rev-vdW-DF2 run on loss of one O atom from adsorbed MoOCl to the Mo(110) surface, leaving MoCl* and O*, at an oxygen precoverage of 10.7 atoms per nm², 1.12 nm² of surface per periodic cell (remark: this method missed its lab check on clean surfaces' barriers; the layer rearranges into a higher form than its reference, and a lower one may exist; the layer has a lower arrangement that the search missed; the barrier may be too high, as the path starts above the reactants' lowest state; the saddle has no imaginary mode on a rigid slab) finished: energy barrier for the surface reaction from the adsorbed initial state = 1.17 eV
optB88-vdW//rev-vdW-DF2 run on the reaction Ta(N(CH3)2)2(NH2)* → Ta(N(CH3)2)(NH2)* + N(CH3)2* on N-terminated ε-TaN(10-11) (remark: the same calculation in rev-vdW-DF2 missed its lab check) finished: energy barrier for the surface reaction from the adsorbed initial state = 0.67 eV
optB88-vdW//rev-vdW-DF2 run on surface reaction CH3N(CH3)CH2C_ads → CH3N(CH3)CHC_ads + H_ads on NiAl(110), Al/Ni termination (remark: the same calculation in rev-vdW-DF2 missed its lab check) finished: energy barrier for the surface reaction from the adsorbed initial state = 0.85 eV
r²SCAN+rVV10//rev-vdW-DF2 run on SiClI2_ads → SiI2_ads + Cl_ads on silicon-terminated Mo3Si(110) (remark: the same calculation in rev-vdW-DF2 missed its lab check) finished: energy barrier for the surface reaction from the adsorbed initial state = 0.70 eV